{"compound": "C8H24MnN2Se10Sn4", "space_group": "I-4, tetragonal", "method": "r²SCAN+rVV10", "N 2p PDOS per atom integrated over occupied states": 2.3, "nitrogen 2p band centre (filled states only, valence band top at zero) [eV]": -7.66, "H 1s PDOS per atom integrated over occupied states": 0.6, "hydrogen 1s band centre (filled states only, valence band top at zero) [eV]": -6.73, "Mn 3d PDOS per atom integrated over occupied states": 5.3, "manganese 3d band centre (filled states only, valence band top at zero) [eV]": -2.51}
{"compound": "BaSr2PbCl8", "space_group": "Pmmm", "method": "r²SCAN+rVV10", "valence-band separation E_v1 − E_v2 [eV]": 0.16}
{"compound": "LaPd2Ge2", "space_group": "I4/mmm", "method": "r2SCAN", "K_0 [GPa]": 114}
{"compound": "La3As2Te", "space_group": "Immm, orthorhombic", "method": "r²SCAN+rVV10", "ε′(633 nm)": 11, "Im(ε) at 633 nm": 4.6}